Calculated properties

amorphous In-Ga oxide (In:Ga = 1:2), O atom (bonded to 2 In and 1 Ga; 3.34 Å from the defect) at an O vacancy (charge +2; the missing O was bonded to 3 Ga; nearest metals Ga at 2.1 Å, Ga at 2.4 Å, Ga at 2.5 Å, In at 3.2 Å and Ga at 3.3 Å) by HSE06 on r²SCAN geometries (remark: such values missed their lab check; a learned potential made the glass) → quadrupole coupling C_Q of ¹⁷O 5.38 MHz
amorphous In-Ga-Zn oxide (In:Ga:Zn = 4:1:1), O atom (bonded to 1 In, 1 Ga and 1 Zn at 1.88 to 2.12 Å), defect-free, quenched sample 7 by HSE06 on r²SCAN geometries (remark: such values missed their lab check; a learned potential made the glass) → quadrupole coupling C_Q of ¹⁷O 3.49 MHz
amorphous In-Ga-Zn oxide (In:Ga:Zn = 3:1:1), O atom (bonded to 1 In, 1 Ga and 1 Zn at 1.82 to 2.21 Å), defect-free, quenched sample 7 by DFT-r2SCAN (remark: such values missed their lab check; a learned potential made the glass) → quadrupole coupling C_Q of ¹⁷O -4.54 MHz, field-gradient asymmetry η 0.45
amorphous Ga2O3, O atom (bonded to 3 Ga; 3.71 Å from the defect) at an O vacancy holding two H (charge +2; as one H on metal and a hydroxyl; the missing O was bonded to 3 Ga; nearest metals Ga at 1.9 Å, Ga at 2.3 Å, Ga at 2.5 Å, Ga at 2.7 Å and Ga at 2.9 Å) by LAK on r²SCAN geometries (remark: such values missed their lab check; a learned potential made the glass; the sign means little, as η is near 1) → quadrupole coupling C_Q of ¹⁷O -4.19 MHz
amorphous In-Ga-Zn oxide (In:Ga:Zn = 3:2:1), O atom (bonded to 1 In, 1 Ga and 1 Zn; to 1 In, 1 Ga and 2 Zn without the defect; 3.69 Å from the defect) at an O vacancy holding two H (charge +2; as one H on metal and a hydroxyl; the missing O was bonded to 3 In and 1 Ga; nearest metals In at 2.1 Å, In at 2.2 Å, Ga at 2.4 Å, In at 2.4 Å and Ga at 3.7 Å) by HSE06 on r²SCAN geometries (remark: such values missed their lab check; a learned potential made the glass) → quadrupole coupling C_Q of ¹⁷O 4.68 MHz
a-InGaO (In:Ga = 1:1), O atom (bonded to 2 In and 1 Ga at 1.86 to 2.18 Å), defect-free, quenched sample 7 by HSE06 on r²SCAN geometries (remark: such values missed their lab check; a learned potential made the glass) → quadrupole coupling C_Q of ¹⁷O 5.33 MHz
a-In–Ga–Zn–O with cation ratio In:Ga:Zn = 2:3:1, O atom (bonded to 2 In, 1 Ga and 1 Zn at 1.86 to 2.45 Å), defect-free, quenched sample 8 by DFT-r2SCAN (remark: such values missed their lab check; a learned potential made the glass) → quadrupole coupling C_Q of ¹⁷O -1.19 MHz, field-gradient asymmetry η 0.86
a-InGaO (In:Ga = 1:5), O atom (bonded to 1 In and 2 Ga at 1.85 to 2.07 Å), defect-free, quenched sample 6 by HSE06 on r²SCAN geometries (remark: such values missed their lab check; a learned potential made the glass) → quadrupole coupling C_Q of ¹⁷O 6.09 MHz
amorphous In-Zn oxide (In:Zn = 5:1), O atom (bonded to 3 In and 1 Zn at 2.01 to 2.36 Å), defect-free, quenched sample 5 by HSE06 on r²SCAN geometries (remark: such values missed their lab check; a learned potential made the glass) → quadrupole coupling C_Q of ¹⁷O 1.77 MHz
amorphous Ga-Zn oxide (Ga:Zn = 1:1), O atom (bonded to 2 Ga and 1 Zn; 2.85 Å from the defect) at an O vacancy holding one H (charge -1; as H on metal; the missing O was bonded to 2 Ga and 1 Zn; nearest metals Zn at 1.7 Å, Ga at 1.7 Å, Ga at 2.1 Å, Zn at 3.4 Å and Ga at 3.5 Å) by LAK on r²SCAN geometries (remark: such values missed their lab check; a learned potential made the glass; metals trap two of the electrons) → quadrupole coupling C_Q of ¹⁷O 4.91 MHz
amorphous In2O3, O atom (bonded to 3 In; 3.19 Å from the defect) at interstitial H (charge -1; as H on metal; nearest metals In at 1.7 Å, In at 3.1 Å, In at 3.1 Å, In at 3.2 Å and In at 3.5 Å) by LAK on r²SCAN geometries (remark: such values missed their lab check; a learned potential made the glass; usually not the lowest form at this charge; includes a lasting rearrangement of the glass) → quadrupole coupling C_Q of ¹⁷O 3.62 MHz
a-In–Ga–Zn–O with cation ratio In:Ga:Zn = 1:3:6, O atom (of a hydroxyl; neighbours Zn at 1.98 Å (which has 4 O), Zn at 2.15 Å (5 O), In at 2.33 Å (6 O); H at 0.983 Å; 0.98 Å from the defect) at interstitial H (charge +1; as a hydroxyl; nearest metals Zn at 2.4 Å, Zn at 2.4 Å, Zn at 2.5 Å, In at 2.8 Å and Ga at 2.8 Å) by DFT-r2SCAN (remark: such values missed their lab check; a learned potential made the glass; includes a lasting rearrangement of the glass) → quadrupole coupling C_Q of ¹⁷O -5.10 MHz, field-gradient asymmetry η 0.67
a-In–Ga–Zn–O with cation ratio In:Ga:Zn = 2:1:1, O atom (bonded to 2 In and 2 Zn at 1.89 to 2.33 Å), defect-free, quenched sample 8 by HSE06 on r²SCAN geometries (remark: such values missed their lab check; a learned potential made the glass) → quadrupole coupling C_Q of ¹⁷O 3.71 MHz
a-In–Ga–Zn–O with cation ratio In:Ga:Zn = 1:4:1, O atom (bonded to 1 In, 1 Ga and 2 Zn; 3.37 Å from the defect) at an O vacancy (charge +2; the missing O was bonded to 2 Ga and 1 Zn; nearest metals Ga at 1.9 Å, Zn at 2.1 Å, Ga at 2.6 Å, Ga at 3.4 Å and Ga at 3.4 Å) by HSE06 on r²SCAN geometries (remark: such values missed their lab check; a learned potential made the glass; includes a lasting rearrangement of the glass) → quadrupole coupling C_Q of ¹⁷O 5.41 MHz
a-GaZnO (Ga:Zn = 2:1), O atom (of a hydroxyl; neighbours Ga at 1.85 Å (which has 4 O), Ga at 1.90 Å (4 O); H at 0.996 Å; 1.0 Å from the defect) at interstitial H (charge -1; as a hydroxyl; nearest metals Ga at 2.4 Å, Ga at 2.4 Å, Ga at 2.6 Å, Ga at 2.9 Å and Ga at 3.0 Å) by DFT-r2SCAN (remark: such values missed their lab check; a learned potential made the glass; metals trap two of the electrons; includes a lasting rearrangement of the glass; the sign means little, as η is near 1) → quadrupole coupling C_Q of ¹⁷O 5.94 MHz, field-gradient asymmetry η 0.79
a-In–Ga–Zn–O with cation ratio In:Ga:Zn = 3:1:2, O atom (bonded to 1 In, 1 Ga and 1 Zn; 2.15 Å from the defect) at interstitial H (charge +1; as a hydroxyl; nearest metals Zn at 2.4 Å, In at 2.5 Å, Zn at 2.7 Å, In at 2.8 Å and Ga at 2.8 Å) by HSE06 on r²SCAN geometries (remark: such values missed their lab check; a learned potential made the glass; the sign means little, as η is near 1) → quadrupole coupling C_Q of ¹⁷O 4.10 MHz